Simulation summary

Crystal  Theory  Volume [Å³/atom]
TlSe-type GaInSe₂  r2SCAN  26.1